| compound | space group | case | method | frequency below which heat is carried in 100 nm grains (50%) [cm-1] | frequency below which heat is carried in 100 nm grains (90%) [cm-1] |
|---|---|---|---|---|---|
| InCrF4 | #15 | 300 K | r2SCAN+U | 254 | 412 |